DFT results

With PBEsol, we obtain for LaY2Sc3O9 in No. 8 a cell volume per atom of 12.7 A^3/atom.